Formula; Space group; System; Theory; Remark; Result
Na4CdU3N8; R-3m; N vacancy, site 18h at 0.15 0.85 0.1; r²SCAN with HSE06 band edges; -; "zero phonon line (electron capture at charge +2) 1.25 eV; relaxation energy (electron capture at charge +2) 0.43 eV; mean phonon energy (electron capture at charge +2) 38 meV; classical barrier to nonradiative capture (electron capture at charge +2) 0.39 eV; emission peak if radiative (electron capture at charge +2) 0.82 eV; emission width at 300 K (electron capture at charge +2) 0.38 eV"
DyBi2O4I; #123; F incorporated on the O sublattice; HSE06; 4f levels left out; "transition level above valence band (+1/0) 2.17 eV; transition level below conduction band (+1/0) 0.00 eV"